| Formula | System | Method | Remark | max. Co-P bond length (adsorbate) [Å] | max. F-P bond length (adsorbate) [Å] | Co–H bond length in the adsorbate [Å] |
|---|---|---|---|---|---|---|
| adsorbed CoH(PF₃)₄ on CoSi(100) (mixed Co/Si termination, N(CH₃)₂ precoverage 2.6 nm⁻²) | supercell area of 1.56 nm² | rev-vdW-DF2 | it may split as it lands | 2.08 | 1.58 | 1.49 |